DFT results

[DFT-LDA] HfPtSi2 (space group Pmn21), (010) surface, 17.1 Å film (remark: doubtful): density of states within about 0.2 eV of the Fermi level = 0.412 states/eV per atom
[HSE06 hybrid DFT] (100)-oriented Nb5W2 surface (space group No. 139), 6.4 Å slab: density of states within about 0.2 eV of the Fermi level = 0.886 states/eV per atom
[BLYP] LaPd2Zr, (110) surface slab, ≈7-Å-thick layer with the outermost La substituted by Sc, indices in the ordered crystal's lattice basis (remark: doubtful): density of states within about 0.2 eV of the Fermi level = 1.064 states/eV per atom
[optPBE-vdW] (001)-oriented Mo2Nb surface (space group No. 139), 4.8 Å slab: density of states within about 0.2 eV of the Fermi level = 2.070 states/eV per atom
[DFT (PBEsol)] (10-10)-oriented Au6Ca2Sb surface (space group No. 164), 22.0 Å slab: density of states within about 0.2 eV of the Fermi level = 0.331 states/eV per atom
[BEEF-vdW] Zr6GeSb2 (space group P-62m), (10-10) surface, 6.5 Å film: density of states within about 0.2 eV of the Fermi level = 1.138 states/eV per atom
[optB88-vdW] MoSe6TaW (space group No. 8): density of states within about 0.2 eV of the Fermi level = 0.382 states/eV per atom
[vdW-DF-cx] Y5Te, (110) film, about 13 Å thick, with Lu for the outermost Y: density of states within about 0.2 eV of the Fermi level = 1.269 states/eV per atom
[HSE06 hybrid DFT] HfIr2Sc, (100) surface slab, t_film ≈ 9 Å, surface ∥ parent {110}_cubic, outermost Ir → Rh (remark: doubtful): density of states within about 0.2 eV of the Fermi level = 0.496 states/eV per atom
[r2SCAN meta-GGA] AuCuInPt (space group No. 119): density of states within about 0.2 eV of the Fermi level = 0.306 states/eV per atom, mean Fermi velocity = 9.485 10⁵ m/s
[r2SCAN meta-GGA] Bi2SbTe (space group R-3m), (11-20) surface, 13.8 Å film (remark: doubtful): density of states within about 0.2 eV of the Fermi level = 0.275 states/eV per atom
[mBEEF] GeMnTe3 (space group No. 148): density of states within about 0.2 eV of the Fermi level = 0.373 states/eV per atom, spin polarisation near the Fermi level = 99.43 %, largest spin moment on one atom = 4.150 μB
[HISS] (311)-oriented Cu3Au-type Ni3Pt surface, 6.5 Å slab: density of states within about 0.2 eV of the Fermi level = 0.245 states/eV per atom, spin polarisation near the Fermi level = -4.82 %, largest spin moment on one atom = 1.114 μB
[HSE12s] (10-10)-oriented Ge2Nb3SiTi3 surface (space group No. 189), 17.7 Å slab: density of states within about 0.2 eV of the Fermi level = 0.391 states/eV per atom
[r2SCAN+rVV10] (10-10)-oriented NV2Zn surface (space group No. 194), 12.4 Å slab: density of states within about 0.2 eV of the Fermi level = 0.590 states/eV per atom
[DFT (PBEsol)] (010)-oriented Cu2InPd3 surface (space group No. 65), 6.2 Å slab: density of states within about 0.2 eV of the Fermi level = 0.326 states/eV per atom